Compound & Space group & observed & Theory & Remark & ΔE$_f$ [eV atom⁻¹] \\
\hline
ordered Sr$_{0.25}$Ca$_{0.75}$Ni & P3m1 & - & BLYP & doubtful: it includes the strain energy of another functional's geometry & -0.31 \\
ZrNbSn$_2$S$_8$ & Pm & - & r2SCAN+D3(BJ) & - & -1.00 \\
Sb$_2$Se & C2/m & - & GGA-PBEsol & - & 0.01 \\
SrTe$_3$ & P-42$_1$m & - & DFT-LDA & - & -0.83 \\
HfFe$_4$Pd & F-43m & - & LAK & doubtful: it includes the strain energy of another functional's geometry & -0.07 \\
BaRh3Cu2 & P6/mmm & - & DFT-LDA & - & 0.01 \\
Ag9InSn2 & P-6m2 & - & r2SCAN meta-GGA & - & 0.09 \\
CdSb$_2$ & P-3m1 & - & PET-OMat-S (machine-learned potential) & - & 0.06 \\
TaCu & P4/mmm & - & GGA-PBEsol & - & 0.12 \\
ZrIr8 & I4/mmm & - & r2SCAN meta-GGA & - & -0.26 \\
ordered Y$_3$Sc$_{0.5}$Al$_{0.5}$N$_4$ & P2/m & - & SCAN & doubtful: it includes the strain energy of another functional's geometry & -1.87 \\
1T-SnSe2 & P-3m1 & formation enthalpy = -0.4308 eV/atom (298 K) & r2SCAN+D3(BJ) & - & -0.44 \\
ordered Mg$_{0.5}$Cd$_{0.5}$Sn$_2$O$_3$ & Pm & - & rev-vdW-DF2 & - & -1.51 \\
Rb2AgAuCl5F & Fmm2 & - & revTPSS & doubtful: it includes the strain energy of another functional's geometry & -1.15 \\
ordered GaAs$_{0.5}$Sb$_{0.5}$ & Amm2 & - & r2SCAN meta-GGA & - & -0.31 \\
PdAgF$_4$ & C2/m & - & vdW-DF-C09 & - & -1.27 \\